Calculated properties

With DFT-LDA, we obtain for Ni₃TeP₃Cl₃ [R3] ([0001] axis strained by +1.6%, remaining dimensions unchanged) a density of states within about 0.2 eV of the Fermi level of 0.609 states/eV per atom, an energy relative to the unstrained cell of 0.566 meV/atom and a uniaxial stress, positive in tension of 0.581 GPa.
Calculations on HfPtSi₂ [Pmn2₁] (-1.2% (001) biaxial strain) with PW91 yield a density of states within about 0.2 eV of the Fermi level of 0.299 states/eV per atom.
Calculations on MnFe₂Pd [P6̄m2] with GGA-PBE (remark: doubtful) yield a density of states within about 0.2 eV of the Fermi level of 1.236 states/eV per atom, a mean Fermi velocity of 2.634 10⁵ m/s, a spin polarisation near the Fermi level of -15.33 %, a largest spin moment on one atom of 2.064 μB, a Drude plasma energy (mean over directions) of 4.964 eV and a Drude plasma energy (in the basal plane) of 5.444 eV.
With PBE+D3(BJ), we obtain for AgCu₄Al₅ [C2/m] (+1.2% uniaxial deformation along [010]) a density of states within about 0.2 eV of the Fermi level of 0.212 states/eV per atom, an energy relative to the unstrained cell of 0.959 meV/atom and a uniaxial stress, positive in tension of 1.906 GPa.
With GGA-PBEsol, we obtain for Au2Cu2InSn [I4mm] (+3.38% shear strain between [110] and [001]) a density of states within about 0.2 eV of the Fermi level of 0.297 states/eV per atom, an energy relative to the unstrained cell of 2.404 meV/atom and a shear stress of 1.250 GPa.
Calculations on CoNi₃Si₄ [Pm] with TPSS yield a density of states within about 0.2 eV of the Fermi level of 0.288 states/eV per atom.
Calculations on LiPd₂FeO₄ [C2/m] with DFT-LDA yield a density of states within about 0.2 eV of the Fermi level of 0.503 states/eV per atom, a spin polarisation near the Fermi level of -22.53 % and a largest spin moment on one atom of 1.783 μB.
With PW91, we obtain for CaLuAl₄Ge₄ [P2/m] (in the unit cell of SrLuAl₄Ge₄) a density of states within about 0.2 eV of the Fermi level of 0.218 states/eV per atom.
With r²SCAN, we obtain for CaMgGe₂Si₂ [R3m] (-1.5% uniaxial deformation along [11̄00]) a density of states within about 0.2 eV of the Fermi level of 0.162 states/eV per atom.
Calculations on dhcp aluminum with r²SCAN yield a density of states within about 0.2 eV of the Fermi level of 0.361 states/eV per atom.
Calculations on CoNiSi₄ [R3̄m] with revPBE yield a density of states within about 0.2 eV of the Fermi level of 0.180 states/eV per atom.
With GGA-PBE, we obtain for VNiSi [F-43m] (+3.38% shear strain between [001] and [110]) a density of states within about 0.2 eV of the Fermi level of 1.313 states/eV per atom, a mean Fermi velocity of 1.446 10⁵ m/s, a spin polarisation near the Fermi level of 78.13 % and a largest spin moment on one atom of 0.717 μB.